Simulation summary

r2SCAN gives zinc blende GaSb in F-43m a separation between the gallium atom and each of its 4 nearest antimony atoms of 2.66 angstrom and a Ga–Sb bond-stretching stiffness for each of the 4 Sb atoms closest to Ga of 5.1 eV/Å².